Relaxed structures from a DFT study of the reaction AlH(CH3)2* → AlH(CH3)* + CH3* on Al-terminated RuAl(100) precovered with 2.5 (EtCp) per nm²

They can include metastable forms and reference structures, such as a clean host or a free molecule. Learned potentials proposed many of the starting structures, and made any amorphous part.

A slab (Al72C28H36Ru54), relaxed in rev-vdW-DF2 with the first 72 atoms held:
190
Lattice="12.6974 0 0 0 12.6974 0 0 0 30" pbc="T T F"
Al 0 0 6
Al 4.233 0 6
Al 8.465 0 6
Al 2.116 2.116 6
Al 6.349 2.116 6
Al 10.581 2.116 6
Al 0 4.233 6
Al 4.233 4.233 6
Al 8.465 4.233 6
Al 2.116 6.349 6
Al 6.349 6.349 6
Al 10.581 6.349 6
Al 0 8.465 6
Al 4.233 8.465 6
Al 8.465 8.465 6
Al 2.116 10.581 6
Al 6.349 10.581 6
Al 10.581 10.581 6
Ru 2.116 0 7.496
Ru 6.349 0 7.496
Ru 10.581 0 7.496
Ru 0 2.116 7.496
Ru 4.233 2.116 7.496
Ru 8.465 2.116 7.496
Ru 2.116 4.233 7.496
Ru 6.349 4.233 7.496
Ru 10.581 4.233 7.496
Ru 0 6.349 7.496
Ru 4.233 6.349 7.496
Ru 8.465 6.349 7.496
Ru 2.116 8.465 7.496
Ru 6.349 8.465 7.496
Ru 10.581 8.465 7.496
Ru 0 10.581 7.496
Ru 4.233 10.581 7.496
Ru 8.465 10.581 7.496
Al 0 0 8.993
Al 4.233 0 8.993
Al 8.465 0 8.993
Al 2.116 2.116 8.993
Al 6.349 2.116 8.993
Al 10.581 2.116 8.993
Al 0 4.233 8.993
Al 4.233 4.233 8.993
Al 8.465 4.233 8.993
Al 2.116 6.349 8.993
Al 6.349 6.349 8.993
Al 10.581 6.349 8.993
Al 0 8.465 8.993
Al 4.233 8.465 8.993
Al 8.465 8.465 8.993
Al 2.116 10.581 8.993
Al 6.349 10.581 8.993
Al 10.581 10.581 8.993
Ru 2.116 0 10.489
Ru 6.349 0 10.489
Ru 10.581 0 10.489
Ru 0 2.116 10.489
Ru 4.233 2.116 10.489
Ru 8.465 2.116 10.489
Ru 2.116 4.233 10.489
Ru 6.349 4.233 10.489
Ru 10.581 4.233 10.489
Ru 0 6.349 10.489
Ru 4.233 6.349 10.489
Ru 8.465 6.349 10.489
Ru 2.116 8.465 10.489
Ru 6.349 8.465 10.489
Ru 10.581 8.465 10.489
Ru 0 10.581 10.489
Ru 4.233 10.581 10.489
Ru 8.465 10.581 10.489
Al 0.027 0.008 11.964
Al 2.096 2.107 11.985
Al 6.374 2.112 11.967
Al 10.583 2.146 11.966
Al 8.464 4.228 11.965
Al 12.695 4.22 11.96
Al 4.232 4.254 11.968
Al 2.131 6.344 11.956
Al 6.343 6.357 11.972
Al 10.581 6.355 11.961
Al 4.255 8.461 11.988
Al 8.454 8.464 11.979
Al 12.681 8.466 11.951
Al 2.125 10.597 11.968
Al 6.344 10.585 11.983
Al 10.584 10.564 11.962
Al 4.232 12.67 11.989
Al 8.432 12.691 11.98
Ru 10.589 0.009 13.392
Ru 4.241 2.111 13.407
Ru 0.006 2.089 13.542
Ru 8.46 2.089 13.532
Ru 2.135 4.223 13.505
Ru 6.325 4.226 13.516
Ru 10.583 4.218 13.539
Ru 0.008 6.35 13.497
Ru 8.468 6.371 13.501
Ru 2.13 8.481 13.46
Ru 4.216 10.592 13.545
Ru 8.5 10.567 13.502
Ru 12.693 10.604 13.488
Ru 2.099 12.684 13.546
Ru 6.347 0.025 13.57
Ru 4.242 6.327 13.564
Ru 6.348 8.461 13.567
Ru 10.553 8.505 13.555
Al 8.442 4.225 14.742
Al 10.589 6.36 14.745
Al 0.017 8.49 14.723
Al 0.03 4.217 14.756
Al 6.371 6.346 14.825
Al 2.114 6.376 14.772
Al 6.376 10.588 14.773
Al 6.31 2.135 14.914
Al 10.571 2.06 14.868
Al 4.19 8.458 14.901
Al 2.082 10.544 14.906
Al 4.188 0.061 14.954
Al 2.159 2.107 14.967
Al 4.212 4.165 14.974
Al 8.442 8.488 15.011
Al 10.605 10.666 14.972
Al 8.523 12.655 14.952
Al 12.663 12.685 14.97
C 3.053 2.133 16.815
C 4.118 3.284 16.844
C 10.639 11.587 16.82
C 9.411 12.551 16.84
C 11.874 12.529 16.928
C 3.879 0.837 16.965
C 8.645 8.336 17.125
H 9.732 8.486 17.137
H 12.033 9.166 17.088
C 9.976 1.182 17.178
H 0.316 2.504 17.179
C 5.407 2.587 17.169
C 3.672 8.324 17.194
C 3.508 9.728 17.198
H 4.313 10.46 17.168
C 11.35 1.153 17.306
H 8.542 6.082 17.279
H 4.62 7.811 17.341
C 2.116 10.023 17.261
H 6.37 12.138 17.33
C 5.2 1.228 17.391
C 2.369 7.746 17.395
H 3.405 0.005 17.503
H 9.37 2.049 17.465
H 6.299 3.108 17.533
C 8.075 7.045 17.486
C 1.424 8.77 17.464
H 1.705 11.005 17.506
H 3.873 4.059 17.595
H 2.166 6.686 17.571
H 8.64 12.239 17.558
H 12.689 12.167 17.575
H 2.357 2.238 17.665
C 7.774 9.32 17.742
H 7.954 10.393 17.74
H 10.592 10.898 17.683
H 12.386 7.554 17.752
C 12.672 8.619 17.815
C 12.173 2.277 17.86
H 11.552 3.189 17.921
C 6.187 0.296 18.011
H 5.431 5.672 17.977
H 7.15 0.813 18.137
C 6.899 7.243 18.203
C 6.723 8.662 18.354
C 6.006 6.175 18.779
H 7.523 4.608 18.944
H 5.888 9.131 18.874
H 0.714 1.073 19.204
C 0.043 1.943 19.248
C 12.337 9.16 19.214
H 12.565 10.234 19.284
H 4.777 11.883 19.271
H 5.254 6.649 19.431
H 11.27 9.022 19.44
C 5.709 12.458 19.37
H 0.619 2.792 19.644
C 6.773 5.112 19.574
H 6.471 11.797 19.809
H 11.931 1.713 19.958
H 6.093 4.341 19.966
H 0.232 8.637 19.979
H 5.523 0.587 20.071
H 7.308 5.57 20.419
